Calculations on BiMnAg [P4/nmm, tetragonal] with PBEsol yield a D(E) averaged from about 0.4 eV below to about 0.4 eV above EF of 0.507 states/eV per atom, a highest Γ-point phonon frequency of the simulation cell of 198.7 1/cm and a largest atomic spin magnetic moment of 3.689 Bohr magnetons.

Calculations on Co4NiPd3 [R-3m] with PBEsol yield an atomic volume of 12.2 A^3/atom.

With PBEsol, we obtain for InGaTe3 [P63/mmc] a formation energy from the elements of -0.07 eV/atom.

With r2SCAN, we obtain for Pb₂ZnBeAs₄ [I4̄2m, tetragonal] a formation energy from the elements of -0.11 eV/atom.

With r2SCAN, we obtain for ZrAl3-type Pd3In [I4/mmm] (+1% biaxial strain in the (001) plane) (remark: doubtful: the average over energy may be far from the value at the Fermi level itself, and can even change the other way) a D(E) averaged from about 0.2 eV below to about 0.2 eV above EF of 0.336 states/eV per atom.

Calculations on NbTaCaBaO₆ [F4̄3m, cubic] (+1% uniaxial deformation along [001]) with optB88-vdW yield an atomic volume of 13.7 A^3/atom.

With HSE06, we obtain for CeAs5 [P21/m] (at 4.5 GPa) a magnetization M of 0.17 μB/atom.

Calculations on Zr₄N₄BrClI₂ [Aem2, orthorhombic] with PET-OMat-S+D3(BJ) (machine-learned potential) yield an atomic volume of 22.7 A^3/atom.

Calculations on PtTe2O6F2 [P-3] with r2SCAN+rVV10 yield a D(E) averaged from about 0.4 eV below to about 0.4 eV above EF of 0.416 states/eV per atom.

With PBEsol, we obtain for Zn₃PdBa [Pm3̄m, cubic] (remark: without LO-TO splitting) a highest phonon wavenumber at q = 0 (without LO–TO splitting) of 272 1/cm.

Calculations on PtSn₂NbSe₈ [P2/m, monoclinic] with r2SCAN+D3(BJ) yield a formation energy from the elements of -0.50 eV/atom.

With mTASK, we obtain for NiC₂N₂SeS [Cm, monoclinic] (moments aligned ↑↑↓) a largest atomic spin magnetic moment of 1.535 Bohr magnetons.

With rev-vdW-DF2, we obtain for TeSO₄ [C2/c, monoclinic] (external pressure of 8 GPa) an atomic volume of 13.5 A^3/atom.

With PET-MAD-S 1.6 (machine-learned potential), we obtain for Zn₃MgS₂Se₂ [Pmm2, orthorhombic] a formation energy from the elements of -1.09 eV/atom.

With PET-OMat-S (machine-learned potential), we obtain for InCuPtSc [F4̄3m, cubic] (remark: without LO-TO splitting) a highest phonon wavenumber at q = 0 (without LO–TO splitting) of 212 1/cm.

With HSE06, we obtain for SnCd₂Pb₂S₅ [I4mm, tetragonal] (-1% (110) biaxial strain) a strain component in the direction normal to (110) of 0.298 %.

Calculations on Zn₃Cd₃SeTe₅ [P2/m, monoclinic] with HSE06 yield a calculated E_gap of 0.00 eV.

With TM, we obtain for La₂Ba₂O₅ [P4/mmm, tetragonal] (at the lattice parameters of Ba₂Y₂O₅) an effective mass of electrons of 0.52 m_e.

Calculations on CaCoS2O8 [C2/m] (+1% uniaxial strain along [100]) with r2SCAN yield a largest atomic spin magnetic moment of 2.731 Bohr magnetons, an E_strain of 0.105 meV atom⁻¹ and a uniaxial stress (tension positive) of 0.726 GPa.

With PBEsol, we obtain for PbPtSr [P2₁3, cubic] (-1.5% (001) biaxial strain) an atomic volume of 29.0 A^3/atom.

With MACE-MPA-0 (machine-learned potential), we obtain for Mo4CrSi3 [I4/mcm] (+0.5% biaxial strain in the (100) plane) an atomic volume of 13.8 A^3/atom.

Calculations on Pb₃Al₂La₂Ge [P3m1, trigonal] with SG4 yield a D(E) averaged from about 0.2 eV below to about 0.2 eV above EF of 0.544 states/eV per atom.

Calculations on Mn3SiTe4 [I-42m] with PBEsol+DMFT (remark: not the ground state) yield a max. long-lived d moment (PM state) of 3.966 Bohr magnetons and an instantaneous d-shell moment (maximum over sites) of 4.028 Bohr magnetons.

Calculations on Ag₂LaSi₂ [I4/mmm, tetragonal] with PBEsol+D3 (remark: doubtful: it includes the strain energy of another functional's geometry) yield a formation energy from the elements of -0.56 eV/atom.

Calculations on MoAu5 [P-62m] with SevenNet-l3i5 (machine-learned potential) yield a formation energy from the elements of 0.20 eV/atom.

With PET-OMAD-S (machine-learned potential), we obtain for Ti2Ru5 [R-3m] (remark: without LO-TO splitting) a highest phonon wavenumber at q = 0 (without LO–TO splitting) of 263 1/cm.

With LDA, we obtain for NiLaO₆Br [P312, trigonal] (moments aligned ↑↑↓) (remark: doubtful: this method may have relaxed the cell to another structure than the given one) a largest atomic spin magnetic moment of 0.000 Bohr magnetons and a relative energy E_rel (ferromagnetic start = 0) of 0.000 meV per Ni atom.

Calculations on Fe3Pt8 [C2/m] with r2SCAN yield a formation energy from the elements of -0.26 eV/atom.

With TM, we obtain for La3Cu [Imm2] a D(E) averaged from about 0.2 eV below to about 0.2 eV above EF of 1.157 states/eV per atom and a ⟨vF⟩ of 2.572 10⁵ m/s.

With MACE-MPA-0 (machine-learned potential), we obtain for Sn₃AgNi₃ [Cm, monoclinic] a VRH shear modulus G of 32.10 GPa, a Young's modulus (Voigt–Reuss–Hill average) of 85.80 GPa, a polycrystalline Poisson's ratio ν (Hill average) of 0.336, a longitudinal sound velocity vl (polycrystalline) of 3.898 km/s, a transverse sound velocity vt of the polycrystalline aggregate of 1.936 km/s and a Debye temperature derived from elastic moduli of 248.1 K.

Calculations on Pd4CuGa [C2/m] with PBEsol+DMFT yield a max. long-lived d moment (PM state) of 0.006 Bohr magnetons, an instantaneous d-shell moment (maximum over sites) of 0.659 Bohr magnetons and a m*/m_band of 1.029.

Calculations on YLaO₃ [P6̄m2, hexagonal] (+0.8% (0001) biaxial strain) with r2SCAN yield an atomic volume of 20.9 A^3/atom.